Simulation summary

clean Ge(100)-p(2×2) with buckled dimers, surface Ge atom (bonded to 3 Ge, and to Cl of the adsorbate; 0.6 Å below the adsorbate-free surface's top heavy atom; one of 2 alike) beside the adsorbed product of the step HfCl4 → HfCl3* + Cl*, surface coverage 0.78 nm⁻² / r2SCAN+rVV10 (remark: the product may have lower forms) / shortest bond length Ge-Ge 2.46 Å / longest bond length Ge-Ge 2.52 Å / bond length Ge-Cl (to the adsorbate) 2.20 Å